With PBEsol at r2SCAN's lattice, we obtain for a complex of an oxygen interstitial defect and a substitutional platinum impurity in silicon-I (charge state 0, Cs symmetry) a mean distance from O to 2 Si neighbours (for the defect's O, 64-site cell, one k-point) of 1.638 Å. Calculations on an O atom (bonded to 2 In and 2 Zn at 1.96 to 2.30 Å) in amorphous InGaZnO_x (In/Ga/Zn molar ratio 1/1/2) (no defects, quench #1) with LAK on r2SCAN geometries (remark: such values missed their lab check; a learned potential made the glass) yield a quadrupole coupling C_Q of ¹⁷O of -1.86 MHz. With PBE0-D3(BJ)/SMD//B3LYP-D4, we obtain for the aqueous reaction H2O2 + Ge(OH)4 → H2O + Ge(OH)3(OOH) (undissociated molecules at 1 mol/L in pure water, no explicit solvent) (remark: checked against only a few measurements) a Gibbs energy of reaction at 25 °C of 22.2 kJ/mol. With scalar-relativistic r2SCAN, we obtain for an isolated pair of neutral Na and Bi atoms (lowest electronic state found, spin-unrestricted) (remark: spin-contaminated, so the true ground state's may differ) a net number of unpaired spins (0.25 Å apart) of 0.00 and a net number of unpaired spins (0.8 Å apart) of 0.00. Calculations on symmetric [1-210] tilt GB on the (10-11) plane in hcp Os with RPBE (remark: the same calculation in r2SCAN missed its lab check) yield a grain boundary energy of 0.704 J/m². Calculations on the gas-phase dissociative ionization e⁻ + B(allyl)Me2 → BMe2⁺ + allyl + 2 e⁻ with CCSD(T)//ωB97X-D3(BJ) (remark: not checked against measurements) yield a thermochemical threshold energy at 0 K of 9.82 eV. With r2SCAN+rVV10, we obtain for the reaction Si-O + HBr → Si-Br + H-O of one molecule with one Si-O bond in vitreous Si2N2O (attack on Si bonded to 3 O and 1 N, cleaving one typical 1.6 Å bond to O that bridges 2 Si at 145°) (remark: a learned potential made the glass; other bonds change too) a zero-point correction to the energy of the molecule beside the bond before it reacts (relative to the free gas and the empty glass) of 0.10 eV. With r2SCAN-D4/SMD//B3LYP-D4, we obtain for Si-H scission by HCl (aq., Si(SiH3)3-H cluster for Si) (reactants plus 3 explicit H2O, preformed etchant complex conc. 1 M, direct non-adduct route) (remark: this method missed its lab check; the change with temperature is unreliable) a log10 of the Eyring rate per bond in s⁻¹ (80 °C, 1 mol/L of preassociated etchant) of -2.5. With r2SCAN with HSE06 band edges, we obtain for a magnesium interstitial defect in monoclinic hafnium oxide (P21/c, monoclinic) (atoms exchanged with reservoirs of the pure elements) (remark: a lower state may be missing; not checked against measurements) a formation energy with Fermi level in mid gap of -0.17 eV and a most stable charge with Fermi level in mid gap of 2 e. Calculations on diffusion of subsurface H toward the Ru(0001) surface (the most weakly bound atom of an adsorbed layer of 10.5 H atoms/nm² (6 per cell), with the others left on the surface, from its most stable site up to 2.15 Å deep to that on the surface, no tunneling) with BEEF-vdW + harmonic transition-state theory on rescaled rev-vdW-DF2 geometries and vibrations (remark: not checked against measurements; rough, as the saddle is mainly a motion of other atoms; the saddle leads to a state with another adatom moved) yield a log10 of the rate constant in s⁻¹ (200 °C) of 12.8, a log10 of the rate constant in s⁻¹ (300 °C) of 12.9 and a log10 of the rate constant in s⁻¹ (400 °C) of 13.0. With harmonic transition-state theory on RPBE//rev-vdW-DF2, we obtain for the surface reaction CHC_ads → CH_ads + C_ads over Cu(111) (remark: the saddle has no imaginary mode on a rigid slab) a log10 of the forward rate constant in s⁻¹ (200 °C) of -17.2, a log10 of the forward rate constant in s⁻¹ (300 °C) of -12.0, a log10 of the forward rate constant in s⁻¹ (400 °C) of -8.4 and a log10 of the backward rate constant in s⁻¹ (300 °C, per site at unit coverages) of 9.8. With r2SCAN+rVV10, we obtain for one triplet O2 molecule in Si46N32C26H28 model of a-SiCN:H at 21 at% H (most favorable site in one cell, center to nearest glass atom 2.13 Å before insertion, shortest contact after insertion 2.39 Å for O–H) (remark: not checked against measurements; the glass is a bond-switching model; bonds of the glass change; the search can miss sites where the gas takes an electron or reacts; for the intact gas, which may also react with the glass) a solution energy (from the free gas, negative if bound) of -0.29 eV and a zero-point correction to the solution energy of 0.02 eV. With DFT-r2SCAN, we obtain for N on C's site at the 30° Shockley partial in C (Fd-3m) (Burgers vector 1/6⟨112⟩, line along ⟨110⟩, glide plane (111), core structure: glide set, with its core atoms paired along the line, one defect per 10.1 Å of line) a distance from N to its nearest atom (in the bulk, charge +1) of 1.56 Å and a Löwdin charge of N (in the bulk, charge +1) of 0.00 e. Calculations on a single Y atom on freestanding graphene containing a 21.8° tilt grain boundary composed of 5-7 rings with rev-vdW-DF2 on r2SCAN+rVV10 geometries (remark: not checked against measurements) yield a barrier to pass through the sheet from where it lands of 6.53 eV. With r2SCAN + T-matrix and Boltzmann transport, we obtain for a zinc-on-magnesium substitution in magnesium oxide (MgO) (Fm-3m, cubic) (charge q = 0, n_def = 1×10²⁰ cm⁻³) (remark: this method missed its lab check) a mean phonon-defect scattering rate from the mass change alone (2 THz) of 0.31 ns⁻¹, a mean phonon-defect scattering rate from the mass change alone (3 THz) of 2.3 ns⁻¹, a mean phonon-defect scattering rate from the mass change alone (4 THz) of 14 ns⁻¹, a mean phonon-defect scattering rate from the mass change alone (6 THz) of 180 ns⁻¹, a mean phonon-defect scattering rate from the mass change alone (8 THz) of 38 ns⁻¹ and a mean phonon-defect scattering rate from the mass change alone (12 THz) of 18 ns⁻¹. Calculations on the initial uptake of Ge2H6 with no inhibitor on bare Si(100), with buckled dimers (p(2×2)) versus amorphous Si2N2O with 1.7 NH2, 3.4 OH and 3.4 NH per nm² (precursor pressure at the surface 10 Pa) with transition-state theory on rev-vdW-DF2//r2SCAN+rVV10 (no better than guessing on published processes) (remark: this method missed its lab check on sticking probabilities; first steps on ideal surfaces, not a film's selectivity; one patch of a glass that a learned potential made; the slab has a lower form; this approach missed its lab check on selectivity; uptake on Si2N2O is rough) yield a log10 of the uptake rate on bare Si over that on Si2N2O (400 °C) of 13.7 and a log10 of the uptake rate on bare Si over that on Si2N2O (500 °C) of 11.4.